Simulation summary

HSE06 on r2SCAN+rVV10 geometries predicts that a free-standing (011) slab of monoclinic (P21/c) Hf0.5Zr0.5O2 with 8 cation layers (Hf and Zr in alternate planes, with 1 × (3 O replaced by 2 N) on each face per 38 Å² cell) (remark: this method missed its lab check; the k-mesh can miss a band edge) has an ionisation energy I from bulk E_v at the face with higher E_vac of 5.92 eV and an ionization energy from the bulk VBM at the surface with the lower vacuum level of 5.88 eV.